HfW3N2 in P4mm, Bi substituting for W (site 3 of 3), 8.33% Bi | PBEsol | N(E) within ~0.4 eV of E_F: 0.333 states/eV per atom
monoclinic Pt3Pd4Au in C2/m, No. 12 | r2SCAN+SOC | N(E) within ~0.4 eV of E_F: 1.323 states/eV per atom
trigonal Ba6Pt2Au in P-31m, No. 162, strontium on the barium site, on 1 of 18 sublattice sites | r²SCAN | N(E) within ~0.4 eV of E_F: 0.665 states/eV per atom
Mn5Si3-type Zr5Si3 in P63/mcm, No. 193 | HSE03 | N(E) within ~0.4 eV of E_F: 0.413 states/eV per atom
cubic NbO in Pm-3m, No. 221 | r2SCAN+D3(BJ)-ATM | N(E) within ~0.4 eV of E_F: 0.368 states/eV per atom
orthorhombic K2NaLi3Ni2O4 in C222, No. 21 | PBEsol (remark: doubtful: the average over energy may be far from the value at the Fermi level itself, and can even change the other way) | N(E) within ~0.4 eV of E_F: 0.441 states/eV per atom
Fe2GaAl in Pm-3m, Ge substituting for Ga (site 1 of 2), 1 in 8 | PBEsol | N(E) within ~0.4 eV of E_F: 1.106 states/eV per atom | spin polarisation near the Fermi level: -52.72 % | net spin magnetisation per cell: 9.345 μ_B | maximum site-projected spin moment: 0.712 μ_B
V6MnCo in P4/mmm, Ga substituting for Co, 1 in 4 | HSE06 | N(E) within ~0.4 eV of E_F: 0.716 states/eV per atom
VBr2I in Cmcm | MVS | N(E) within ~0.4 eV of E_F: 0.599 states/eV per atom | spin polarisation near the Fermi level: 99.62 % | maximum site-projected spin moment: 1.890 μ_B
orthorhombic Ca2IrPd3Ga4 in C222, No. 21 | vdW-DF2 | N(E) within ~0.4 eV of E_F: 0.439 states/eV per atom
rhombohedral Ta2AlC in R3m, No. 160, neutral native tantalum interstitial, 28-site supercell | HSE06 | N(E) within ~0.4 eV of E_F: 0.287 states/eV per atom
ScTiSnN in P-3m1 | r2SCAN+SOC | N(E) within ~0.4 eV of E_F: 0.478 states/eV per atom
orthorhombic SrMg2Pd in Cmcm, No. 63, lanthanum on the strontium site, on 1 of 8 sublattice sites | v2-sregTM | N(E) within ~0.4 eV of E_F: 0.574 states/eV per atom
In7Al in Fm-3m, neutral In vacancy (next to 12 In), 32-atom cell | HSE06 (remark: doubtful) | N(E) within ~0.4 eV of E_F: 0.504 states/eV per atom
triclinic ordered Ta0.25Nb1.75C in P-1, No. 2, large pair separation | HSE06 | N(E) within ~0.4 eV of E_F: 0.216 states/eV per atom
tetragonal HfNi4Si2 in P42/mnm, No. 136, neutral nickel-on-silicon antisite, 28-site supercell | r²SCAN | N(E) within ~0.4 eV of E_F: 0.729 states/eV per atom
Mg4ZrNb3N8 in R-3m | r²SCAN | N(E) within ~0.4 eV of E_F: 0.269 states/eV per atom
orthorhombic SrMg4Ga2 in Cmmm, No. 65, neutral boron interstitial defect, 42-site supercell | HISS | N(E) within ~0.4 eV of E_F: 0.320 states/eV per atom
Pd3AuSb8 in R-3 | TASK | N(E) within ~0.4 eV of E_F: 0.303 states/eV per atom
orthorhombic ZrTi2V6Mn3 in Immm, No. 71 | mBEEF | N(E) within ~0.4 eV of E_F: 0.965 states/eV per atom | ΔE_mix vs. Immm TiV2Mn and Immm ZrV2Mn: 0.434 meV atom⁻¹
orthorhombic Zr4CoCu3 in Pmm2, No. 25, neutral zirconium-on-cobalt antisite, 32-site supercell | LDA | N(E) within ~0.4 eV of E_F: 1.049 states/eV per atom
D022 TaAl3 in I4/mmm, No. 139, lanthanum on the tantalum site, on 1 of 9 sublattice sites | PBEsol | N(E) within ~0.4 eV of E_F: 0.238 states/eV per atom
HfTiI6 in P-31m | r²SCAN (remark: doubtful: the cells may differ in a second way, such as a distortion that only some of them made, so their differences needn't come from the stated change) | N(E) within ~0.4 eV of E_F: 0.431 states/eV per atom | spin polarisation near the Fermi level: 63.22 % | maximum site-projected spin moment: 1.039 μ_B
MgSnIn4Se8 in R3m | optB86b-vdW | N(E) within ~0.4 eV of E_F: 0.226 states/eV per atom